Computed values

AgGaNBr (No. 160), (11-20) facet, t_film = 10.0 Å / r2SCAN / theoretical minimum direct energy gap: 0.833 eV
rutile GeO2 (No. 136), (100) facet, t_film = 9.0 Å / HSE06@PBE / theoretical minimum direct energy gap: 3.600 eV; vs experiment: bulk GeO2 (rutile, P42/mnm): band gap = 4.68 eV